Computed values

formula  space group  case  functional  result
SnInAu$_2$ThY  P$\bar{4}$m2, #115  -  HSE  calculated minimum direct energy gap 0.37 eV
W5Si2  R-3m  -  r²SCAN  formation energy 0.19 eV atom⁻¹
Ti$_2$ScN$_2$  Immm, #71  (105) face  r²SCAN  surface energy γ 1.85 J m⁻²
Tl$_5$Si$_2$  P$\bar{3}$m1, #164  -  r²SCAN  crystal density 9.15 g/cc; energy relative to competing phases 46 meV per atom; cohesive energy E$_c$ 2.78 eV atom⁻¹; density of states at the Fermi level 0.41 per eV per atom